Calculated properties

PBEsol (partly with r²SCAN force constants) + T-matrix predicts that the Mn_{Si} defect in 4H-silicon carbide (4H structure, k site of the Si sublattice, defect charge -2, 5 unpaired spins) (remark: not checked against measurements; the defect's scattering is probably a little low; a weak resonance can come from the cell's size; leaves out scattering by the defect's spin or reorientation) has a resonant frequency of phonon–defect scattering of 5.4 THz.
r²SCAN + T-matrix gives interstitial As in C [Fd-3m] (charge +2, 1 unpaired electron) (remark: not checked against measurements; leaves out scattering by the defect's spin or reorientation) a resonant frequency of phonon–defect scattering of 6.3 THz.